Computed values

Compound; Case; Method; Remark; Mean Ga–O anchoring bond length, pre-kick [Å]; pre-kick Bader charge of the kicked Ga [e]; avg. Bader charge (bonded O neighbors, pre-kick) [e]
amorphous InGaZnO4 (bare surface); recoil ejection of Ga from the surface, outward normal impulse on the gallium atom, bound to the surface via 4 oxygen neighbors and recessed 1.28 Å from the highest atom, 1.16 nm² simulation cell at 0 K; r²SCAN; a learned potential made the glass; 1.88; 1.87; -1.25